Computed values

We ran DFT-r2SCAN on SrSc5Al3 [P63/mcm] and found that its strontium electric field gradient (Vzz) is 7.26 ×10²¹ V/m², its electric field gradient asymmetry η at the strontium nucleus is 0.00, its Sr NQCC (absolute value) is 53.5 MHz, its highest ν_NQR(Sr) is 8.92 MHz, its aluminum electric field gradient (Vzz) is -1.10 ×10²¹ V/m² and its electric field gradient asymmetry η at the aluminum nucleus is 0.77.

We ran DFT-r2SCAN on Rh2MnAl [P4/mmm] and found that its aluminum electric field gradient (Vzz) is 0.52 ×10²¹ V/m², its electric field gradient asymmetry η at the aluminum nucleus is 0.00, its Al NQCC (absolute value) is 1.84 MHz and its highest ν_NQR(Al) is 0.553 MHz.

We ran r2SCAN+rVV10 on orthorhombic SiSe2 [Ibam] and found that its silicon electric field gradient (Vzz) is 0.27 ×10²¹ V/m², its electric field gradient asymmetry η at the silicon nucleus is 0.61, its selenium electric field gradient (Vzz) is -32.1 ×10²¹ V/m² and its electric field gradient asymmetry η at the selenium nucleus is 0.48.

When TlSr2MnO5 [P4/mmm] is calculated with r2SCAN+U, the manganese electric field gradient (Vzz) is 3.39 ×10²¹ V/m², the electric field gradient asymmetry η at the manganese nucleus is 0.00, the Mn NQCC (absolute value) is 27.1 MHz and the highest ν_NQR(Mn) is 8.12 MHz.

We ran DFT-r2SCAN on Cr2Pu3N6 [I4/mmm] and found that its chromium electric field gradient (Vzz) is 6.10 ×10²¹ V/m², its electric field gradient asymmetry η at the chromium nucleus is 0.00, its Cr NQCC (absolute value) is 22.1 MHz and its highest ν_NQR(Cr) is 11.1 MHz.

We ran DFT-r2SCAN on ThRh2B2C [I4/mmm] and found that its boron electric field gradient (Vzz) is -1.30 ×10²¹ V/m², its electric field gradient asymmetry η at the boron nucleus is 0.00, its B NQCC (absolute value) is 1.27 MHz, its highest ν_NQR(B) is 0.636 MHz, its carbon electric field gradient (Vzz) is -1.79 ×10²¹ V/m² and its electric field gradient asymmetry η at the carbon nucleus is 0.00.

We ran r2SCAN+U+rVV10 on WBr3Cl [P-1] and found that its tungsten electric field gradient (Vzz) is 26.7 ×10²¹ V/m², its electric field gradient asymmetry η at the tungsten nucleus is 0.53, its chlorine electric field gradient (Vzz) is -14.0 ×10²¹ V/m², its electric field gradient asymmetry η at the chlorine nucleus is 0.56, its Cl NQCC (absolute value) is 27.7 MHz and its highest ν_NQR(Cl) is 14.5 MHz.

When PtCu2Au [P4/mmm] is calculated with DFT-r2SCAN, the copper electric field gradient (Vzz) is -0.32 ×10²¹ V/m², the electric field gradient asymmetry η at the copper nucleus is 0.00, the Cu NQCC (absolute value) is 1.68 MHz and the highest ν_NQR(Cu) is 0.840 MHz.

When Ce2Ni2Sn [Immm] is calculated with DFT-r2SCAN, the nickel electric field gradient (Vzz) is 5.92 ×10²¹ V/m², the electric field gradient asymmetry η at the nickel nucleus is 0.48, the Ni NQCC (absolute value) is 23.2 MHz, the highest ν_NQR(Ni) is 12.0 MHz, the tin electric field gradient (Vzz) is -4.54 ×10²¹ V/m² and the electric field gradient asymmetry η at the tin nucleus is 0.65.

When Rb2MoBr5Cl [Fmm2] is calculated with r2SCAN+U+rVV10, the rubidium electric field gradient (Vzz) is 1.31 ×10²¹ V/m², the electric field gradient asymmetry η at the rubidium nucleus is 0.13, the Rb NQCC (absolute value) is 4.23 MHz, the highest ν_NQR(Rb) is 2.12 MHz, the molybdenum electric field gradient (Vzz) is -13.4 ×10²¹ V/m² and the electric field gradient asymmetry η at the molybdenum nucleus is 0.23.

We ran DFT-r2SCAN on Hf3GeAs2 [Immm] and found that its germanium electric field gradient (Vzz) is 1.26 ×10²¹ V/m², its electric field gradient asymmetry η at the germanium nucleus is 0.11, its Ge NQCC (absolute value) is 5.97 MHz, its highest ν_NQR(Ge) is 0.994 MHz, its arsenic electric field gradient (Vzz) is -1.02 ×10²¹ V/m² and its electric field gradient asymmetry η at the arsenic nucleus is 0.11.

We ran DFT-r2SCAN on MgZnPtO4 [Imma] and found that its magnesium electric field gradient (Vzz) is 1.51 ×10²¹ V/m², its electric field gradient asymmetry η at the magnesium nucleus is 0.05, its Mg NQCC (absolute value) is 7.26 MHz, its highest ν_NQR(Mg) is 2.18 MHz, its zinc electric field gradient (Vzz) is -5.64 ×10²¹ V/m² and its electric field gradient asymmetry η at the zinc nucleus is 0.31.